Relaxed structures from a DFT study of CF2 adsorbed on AlN(0001), with three F for every four top Al atoms

They can include metastable forms and reference structures, such as a clean host or a free molecule. Learned potentials proposed many of the starting structures, and made any amorphous part.

A slab (Al48CF11H9N48), relaxed in r2SCAN+rVV10 with the first 57 atoms held:
117
Lattice="10.7517 0 0 -5.3759 9.3113 0 0 0 28" pbc="T T F"
H 1.787 0.009 5
H -0.885 1.552 5
H 1.787 3.095 5
H 7.163 3.113 5
H 4.49 4.655 5
H 1.787 6.216 5
H 7.163 6.198 5
H -0.885 7.759 5
H 1.787 9.302 5
N 7.169 0.002 6.022
N 4.48 1.552 6.022
N 9.854 1.552 6.023
N 1.793 3.105 6.023
N 7.169 3.102 6.022
N -0.896 4.656 6.022
N 4.478 4.656 6.023
N -3.583 6.209 6.022
N 1.793 6.206 6.023
N -0.898 7.759 6.023
N 4.48 7.759 6.022
N -3.583 9.309 6.023
Al 3.621 0.064 6.586
Al 0.896 1.552 6.617
Al 6.199 1.552 6.586
Al 3.621 3.04 6.586
Al -1.755 3.167 6.586
Al 0.823 4.655 6.586
Al 6.272 4.656 6.617
Al -1.755 6.144 6.586
Al 3.621 6.271 6.586
Al 0.896 7.759 6.617
Al 6.199 7.759 6.586
Al 3.621 9.248 6.586
N 3.584 0 8.481
N 8.96 0 8.481
N 0.896 1.552 8.481
N 6.272 1.552 8.481
N -1.792 3.104 8.481
N 3.584 3.104 8.481
N 0.896 4.656 8.481
N 6.272 4.656 8.481
N -1.792 6.207 8.481
N 3.584 6.207 8.481
N -4.48 7.759 8.481
N 0.896 7.759 8.481
Al 1.792 0 9.069
Al 7.168 0 9.069
Al -0.896 1.552 9.069
Al 4.48 1.552 9.069
Al 1.792 3.104 9.069
Al 7.168 3.104 9.069
Al -0.896 4.656 9.069
Al 4.48 4.656 9.069
Al -3.584 6.207 9.069
Al 1.792 6.207 9.069
Al -0.896 7.759 9.069
Al 4.48 7.759 9.069
N 4.499 1.573 10.92
N 1.783 3.08 10.93
N -0.926 4.646 10.923
N 4.487 4.675 10.931
N 7.153 6.225 10.944
N -0.871 7.738 10.934
N 1.788 0.012 10.951
N -0.881 1.548 10.986
N 7.164 3.093 10.961
N 1.801 6.213 10.959
N 4.487 7.768 10.978
N 1.774 9.297 10.999
Al 3.607 0.004 11.457
Al 3.584 3.123 11.501
Al 0.874 4.641 11.474
Al -1.809 6.202 11.533
Al 8.955 -0.001 11.61
Al 0.912 1.547 11.642
Al 6.26 1.553 11.609
Al 8.954 3.098 11.583
Al 6.276 4.664 11.553
Al 3.6 6.211 11.59
Al 0.891 7.73 11.635
Al -4.468 7.782 11.618
N 3.688 0.016 13.262
N 3.577 3.15 13.342
N 0.828 4.61 13.292
N 6.284 4.668 13.406
N -1.823 6.198 13.392
N 8.935 0.005 13.497
N 6.218 1.566 13.548
N 8.941 3.108 13.482
N 3.608 6.193 13.497
N -4.433 7.823 13.533
N 0.96 1.56 13.604
N 0.867 7.652 13.611
Al 4.358 1.591 13.971
Al 1.847 3.217 14.023
Al -0.9 4.684 13.989
Al 1.811 6.009 14.03
Al -1.018 7.753 13.996
Al 2.031 0.004 14.141
Al -0.895 1.553 14.116
Al 7.146 3.136 14.059
Al 4.519 4.612 14.066
Al -3.582 6.209 14.089
Al 4.496 7.778 14.113
Al 1.764 9.282 14.141
F 3.143 1.408 15.309
F 2.227 4.603 15.28
F -2.242 8.118 15.314
F 4.854 3.968 15.603
F -0.586 4.984 15.612
F 7.145 5.825 15.715
F 6.975 0.008 15.8
F 9.723 1.671 15.78
F 4.451 7.706 15.772
C 7.281 3.069 16.19
F 6.504 2.388 16.926
F 8.127 3.672 16.904

A slab (Al48CF11H9N48), relaxed in r2SCAN+rVV10 with the first 57 atoms held:
117
Lattice="10.7517 0 0 -5.3759 9.3113 0 0 0 28" pbc="T T F"
H 1.787 0.009 5
H -0.885 1.552 5
H 1.787 3.095 5
H 7.163 3.113 5
H 4.49 4.655 5
H 1.787 6.216 5
H 7.163 6.198 5
H -0.885 7.759 5
H 1.787 9.302 5
N 7.169 0.002 6.022
N 4.48 1.552 6.022
N 9.854 1.552 6.023
N 1.793 3.105 6.023
N 7.169 3.102 6.022
N -0.896 4.656 6.022
N 4.478 4.656 6.023
N -3.583 6.209 6.022
N 1.793 6.206 6.023
N -0.898 7.759 6.023
N 4.48 7.759 6.022
N -3.583 9.309 6.023
Al 3.621 0.064 6.586
Al 0.896 1.552 6.617
Al 6.199 1.552 6.586
Al 3.621 3.04 6.586
Al -1.755 3.167 6.586
Al 0.823 4.655 6.586
Al 6.272 4.656 6.617
Al -1.755 6.144 6.586
Al 3.621 6.271 6.586
Al 0.896 7.759 6.617
Al 6.199 7.759 6.586
Al 3.621 9.248 6.586
N 3.584 0 8.481
N 8.96 0 8.481
N 0.896 1.552 8.481
N 6.272 1.552 8.481
N -1.792 3.104 8.481
N 3.584 3.104 8.481
N 0.896 4.656 8.481
N 6.272 4.656 8.481
N -1.792 6.207 8.481
N 3.584 6.207 8.481
N -4.48 7.759 8.481
N 0.896 7.759 8.481
Al 1.792 0 9.069
Al 7.168 0 9.069
Al -0.896 1.552 9.069
Al 4.48 1.552 9.069
Al 1.792 3.104 9.069
Al 7.168 3.104 9.069
Al -0.896 4.656 9.069
Al 4.48 4.656 9.069
Al -3.584 6.207 9.069
Al 1.792 6.207 9.069
Al -0.896 7.759 9.069
Al 4.48 7.759 9.069
N 1.802 3.072 10.927
N -0.887 4.636 10.904
N 7.155 6.223 10.921
N -0.888 7.767 10.93
N 7.161 0.018 10.984
N 9.856 1.541 10.955
N 4.503 1.553 10.968
N 7.17 3.127 10.963
N 4.456 4.666 10.954
N 1.783 6.23 10.956
N 4.479 7.748 10.992
N -3.58 9.302 10.966
Al 0.905 4.632 11.478
Al 6.254 4.694 11.544
Al -1.792 6.193 11.458
Al 0.894 1.537 11.582
Al 6.288 1.589 11.619
Al -1.774 3.106 11.556
Al 3.584 3.097 11.564
Al 3.559 6.207 11.621
Al -4.472 7.752 11.628
Al 0.878 7.78 11.591
Al -1.781 9.309 11.568
Al 3.584 9.305 11.606
N 0.913 4.587 13.307
N -1.765 6.144 13.267
N -1.741 3.14 13.443
N 3.583 3.08 13.445
N 6.226 4.763 13.388
N 0.891 1.532 13.457
N -4.446 7.744 13.549
N 0.833 7.79 13.499
N -1.745 9.303 13.454
N 3.574 9.302 13.495
N 6.317 1.674 13.575
N 3.48 6.188 13.563
Al 4.482 1.565 14.047
Al 1.786 3.092 14.024
Al 7.242 3.333 14.016
Al -0.825 4.721 13.964
Al 1.615 6.158 13.992
Al -1.014 7.659 14.034
Al 1.831 0.017 14.109
Al 7.165 0.028 14.118
Al -0.897 1.559 14.082
Al 4.472 4.638 14.073
Al -3.436 6.192 14.122
Al 4.472 7.743 14.135
F 0.066 5.901 15.226
F 7.845 4.658 15.272
F -2.323 7.349 15.318
F 2.127 0.535 15.712
F 9.732 1.736 15.732
F 1.774 3.482 15.651
F 4.81 4.304 15.685
F 4.534 7.659 15.793
F 1.583 9.288 15.774
C 4.158 1.287 16.135
F 4.456 0.18 16.71
F 3.788 2.132 16.996

A slab (Al48CF11H9N48), relaxed in r2SCAN+rVV10 with the first 57 atoms held:
117
Lattice="10.7517 0 0 -5.3759 9.3113 0 0 0 28" pbc="T T F"
H 1.787 0.009 5
H -0.885 1.552 5
H 1.787 3.095 5
H 7.163 3.113 5
H 4.49 4.655 5
H 1.787 6.216 5
H 7.163 6.198 5
H -0.885 7.759 5
H 1.787 9.302 5
N 7.169 0.002 6.022
N 4.48 1.552 6.022
N 9.854 1.552 6.023
N 1.793 3.105 6.023
N 7.169 3.102 6.022
N -0.896 4.656 6.022
N 4.478 4.656 6.023
N -3.583 6.209 6.022
N 1.793 6.206 6.023
N -0.898 7.759 6.023
N 4.48 7.759 6.022
N -3.583 9.309 6.023
Al 3.621 0.064 6.586
Al 0.896 1.552 6.617
Al 6.199 1.552 6.586
Al 3.621 3.04 6.586
Al -1.755 3.167 6.586
Al 0.823 4.655 6.586
Al 6.272 4.656 6.617
Al -1.755 6.144 6.586
Al 3.621 6.271 6.586
Al 0.896 7.759 6.617
Al 6.199 7.759 6.586
Al 3.621 9.248 6.586
N 3.584 0 8.481
N 8.96 0 8.481
N 0.896 1.552 8.481
N 6.272 1.552 8.481
N -1.792 3.104 8.481
N 3.584 3.104 8.481
N 0.896 4.656 8.481
N 6.272 4.656 8.481
N -1.792 6.207 8.481
N 3.584 6.207 8.481
N -4.48 7.759 8.481
N 0.896 7.759 8.481
Al 1.792 0 9.069
Al 7.168 0 9.069
Al -0.896 1.552 9.069
Al 4.48 1.552 9.069
Al 1.792 3.104 9.069
Al 7.168 3.104 9.069
Al -0.896 4.656 9.069
Al 4.48 4.656 9.069
Al -3.584 6.207 9.069
Al 1.792 6.207 9.069
Al -0.896 7.759 9.069
Al 4.48 7.759 9.069
N 4.502 1.556 10.947
N 4.463 4.658 10.937
N -3.566 6.227 10.91
N -0.879 7.761 10.932
N 1.791 0.001 10.955
N 7.172 0.022 10.967
N -0.884 1.552 10.991
N 1.783 3.076 10.953
N 7.166 3.113 10.95
N -0.911 4.641 10.952
N 1.788 6.203 10.959
N 4.456 7.742 10.962
Al 3.601 0.007 11.53
Al 3.582 3.091 11.545
Al 0.886 4.634 11.535
Al 6.273 4.691 11.494
Al -1.784 6.215 11.53
Al 6.259 7.746 11.539
Al 0.907 1.53 11.637
Al 6.281 1.581 11.627
Al 8.939 3.097 11.608
Al 3.571 6.187 11.605
Al 0.907 7.774 11.553
Al 3.588 9.307 11.602
N 6.254 4.802 13.3
N 3.579 3.08 13.404
N 0.857 4.611 13.397
N -1.739 6.232 13.408
N 6.238 7.719 13.387
N 0.906 7.781 13.422
N -1.741 9.309 13.391
N 8.908 3.115 13.53
N 3.599 9.293 13.491
N 0.95 1.483 13.586
N 6.297 1.634 13.552
N 3.534 6.132 13.561
Al 4.546 4.558 13.992
Al -0.921 4.659 13.984
Al 1.704 6.175 14.02
Al -0.885 7.78 13.978
Al -3.497 9.148 14.031
Al 7.181 0.028 14.09
Al 9.85 1.539 14.133
Al 4.472 1.567 14.105
Al 1.825 3.11 14.077
Al -3.508 6.237 14.085
Al 4.486 7.718 14.078
Al 7.058 3.34 14.153
F 5.425 3.646 15.315
F 7.712 4.884 15.306
F -2.931 7.88 15.279
F 4.074 1.256 15.701
F 2.004 3.607 15.674
F 4.72 7.52 15.723
F 1.741 9.117 15.741
F -0.932 1.688 15.79
F -0.41 5.068 15.769
F -0.392 7.302 15.783
C 0.62 6.198 15.859
F 0.967 6.183 17.08

A slab (Al48CF11H9N48), relaxed in r2SCAN+rVV10 with the first 57 atoms held:
117
Lattice="10.7517 0 0 -5.3759 9.3113 0 0 0 28" pbc="T T F"
H 1.787 0.009 5
H -0.885 1.552 5
H 1.787 3.095 5
H 7.163 3.113 5
H 4.49 4.655 5
H 1.787 6.216 5
H 7.163 6.198 5
H -0.885 7.759 5
H 1.787 9.302 5
N 7.169 0.002 6.022
N 4.48 1.552 6.022
N 9.854 1.552 6.023
N 1.793 3.105 6.023
N 7.169 3.102 6.022
N -0.896 4.656 6.022
N 4.478 4.656 6.023
N -3.583 6.209 6.022
N 1.793 6.206 6.023
N -0.898 7.759 6.023
N 4.48 7.759 6.022
N -3.583 9.309 6.023
Al 3.621 0.064 6.586
Al 0.896 1.552 6.617
Al 6.199 1.552 6.586
Al 3.621 3.04 6.586
Al -1.755 3.167 6.586
Al 0.823 4.655 6.586
Al 6.272 4.656 6.617
Al -1.755 6.144 6.586
Al 3.621 6.271 6.586
Al 0.896 7.759 6.617
Al 6.199 7.759 6.586
Al 3.621 9.248 6.586
N 3.584 0 8.481
N 8.96 0 8.481
N 0.896 1.552 8.481
N 6.272 1.552 8.481
N -1.792 3.104 8.481
N 3.584 3.104 8.481
N 0.896 4.656 8.481
N 6.272 4.656 8.481
N -1.792 6.207 8.481
N 3.584 6.207 8.481
N -4.48 7.759 8.481
N 0.896 7.759 8.481
Al 1.792 0 9.069
Al 7.168 0 9.069
Al -0.896 1.552 9.069
Al 4.48 1.552 9.069
Al 1.792 3.104 9.069
Al 7.168 3.104 9.069
Al -0.896 4.656 9.069
Al 4.48 4.656 9.069
Al -3.584 6.207 9.069
Al 1.792 6.207 9.069
Al -0.896 7.759 9.069
Al 4.48 7.759 9.069
N 4.517 1.533 10.925
N -0.893 1.558 10.947
N 1.791 3.083 10.914
N -0.899 4.628 10.919
N 4.461 4.664 10.948
N -3.591 6.221 10.943
N -0.886 7.732 10.936
N 1.783 0.015 10.964
N 7.149 0.009 10.964
N 7.159 3.119 10.977
N 1.806 6.239 10.967
N 4.484 7.753 11.019
Al 8.943 0.021 11.413
Al 3.592 3.065 11.501
Al 0.9 4.649 11.48
Al -1.792 6.169 11.541
Al -1.768 9.303 11.522
Al 0.89 1.57 11.594
Al 8.956 3.105 11.596
Al 6.249 4.692 11.575
Al -4.44 7.766 11.635
Al 0.879 7.771 11.617
Al 6.272 1.572 11.651
Al 3.575 6.182 11.654
N 8.838 0.199 13.33
N 3.58 2.968 13.318
N 0.926 4.624 13.29
N 6.182 4.764 13.43
N -1.752 6.085 13.384
N -1.73 9.268 13.352
N 0.906 1.619 13.491
N -1.804 3.126 13.478
N -4.317 7.779 13.546
N 0.828 7.768 13.519
N 6.285 1.643 13.57
N 3.548 6.071 13.64
Al 1.93 0.122 14.026
Al 1.887 3.196 14.006
Al 7.159 3.289 14.04
Al -1.044 7.671 14.039
Al 4.435 4.384 14.123
Al -0.764 4.673 14.095
Al 1.643 6.135 14.09
Al 4.394 1.522 14.22
C 3.887 8.802 14.165
Al -3.41 6.131 14.295
Al 4.889 7.149 14.331
Al 6.637 0.024 14.437
Al -0.661 1.997 14.402
F 2.721 1.211 15.326
F 0.27 5.993 15.326
F 5.06 3.255 15.393
F -0.171 3.455 15.389
F 2.535 4.184 15.351
F 7.792 4.597 15.361
F -2.304 7.442 15.386
F 5.157 0.319 15.456
F 5.73 6.365 15.624
F 9.919 1.007 15.746
F 2.231 8.909 15.743

A slab (Al48F9H9N48), relaxed in r2SCAN+rVV10 with the first 57 atoms held:
114
Lattice="10.7517 0 0 -5.3759 9.3113 0 0 0 28" pbc="T T F"
H 1.787 0.009 5
H -0.885 1.552 5
H 1.787 3.095 5
H 7.163 3.113 5
H 4.49 4.655 5
H 1.787 6.216 5
H 7.163 6.198 5
H -0.885 7.759 5
H 1.787 9.302 5
N 7.169 0.002 6.022
N 4.48 1.552 6.022
N 9.854 1.552 6.023
N 1.793 3.105 6.023
N 7.169 3.102 6.022
N -0.896 4.656 6.022
N 4.478 4.656 6.023
N -3.583 6.209 6.022
N 1.793 6.206 6.023
N -0.898 7.759 6.023
N 4.48 7.759 6.022
N -3.583 9.309 6.023
Al 3.621 0.064 6.586
Al 0.896 1.552 6.617
Al 6.199 1.552 6.586
Al 3.621 3.04 6.586
Al -1.755 3.167 6.586
Al 0.823 4.655 6.586
Al 6.272 4.656 6.617
Al -1.755 6.144 6.586
Al 3.621 6.271 6.586
Al 0.896 7.759 6.617
Al 6.199 7.759 6.586
Al 3.621 9.248 6.586
N 3.584 0 8.481
N 8.96 0 8.481
N 0.896 1.552 8.481
N 6.272 1.552 8.481
N -1.792 3.104 8.481
N 3.584 3.104 8.481
N 0.896 4.656 8.481
N 6.272 4.656 8.481
N -1.792 6.207 8.481
N 3.584 6.207 8.481
N -4.48 7.759 8.481
N 0.896 7.759 8.481
Al 1.792 0 9.069
Al 7.168 0 9.069
Al -0.896 1.552 9.069
Al 4.48 1.552 9.069
Al 1.792 3.104 9.069
Al 7.168 3.104 9.069
Al -0.896 4.656 9.069
Al 4.48 4.656 9.069
Al -3.584 6.207 9.069
Al 1.792 6.207 9.069
Al -0.896 7.759 9.069
Al 4.48 7.759 9.069
N 1.822 3.082 10.926
N 7.166 3.139 10.939
N -0.894 4.645 10.894
N 1.805 6.217 10.949
N 7.131 6.226 10.938
N -0.865 7.751 10.935
N -3.57 9.3 10.943
N 4.468 1.547 10.96
N 9.852 1.552 10.963
N 4.476 4.642 10.998
N 4.457 7.782 10.993
N 1.786 9.299 10.985
Al -1.8 6.197 11.446
Al 0.918 1.548 11.542
Al 6.27 1.579 11.51
Al -1.792 3.125 11.538
Al 0.907 4.634 11.461
Al 8.943 0.029 11.641
Al 6.269 4.679 11.614
Al 3.585 6.205 11.618
Al 0.899 7.73 11.632
Al 6.252 7.788 11.587
Al -1.774 9.279 11.57
Al 3.579 3.081 11.655
N 6.284 1.638 13.347
N 0.883 4.596 13.266
N -1.817 6.146 13.25
N 0.942 1.539 13.38
N -1.778 3.181 13.416
N 6.31 4.73 13.528
N 3.583 6.203 13.518
N -4.513 7.83 13.492
N -1.732 9.206 13.452
N 8.901 0.116 13.621
N 3.586 3.019 13.621
N 0.906 7.68 13.591
Al -0.829 4.729 13.913
Al 4.559 1.416 14.039
Al -0.797 1.721 14.018
Al 7.2 3.137 14.034
Al -3.51 6.332 13.976
Al 1.859 0.054 14.074
Al 7.007 0.065 14.051
Al 1.785 6.005 14.074
Al -0.981 7.559 14.136
Al 4.441 7.798 14.128
Al 1.699 3.151 14.174
Al 4.495 4.643 14.196
F 5.584 0.362 15.328
F 0.07 2.851 15.289
F 2.14 4.695 15.347
F -0.323 5.912 15.255
F -2.572 7.26 15.302
F 2.151 0.713 15.617
F 7.412 2.778 15.66
F 4.806 4.59 15.83
F 4.414 7.836 15.796
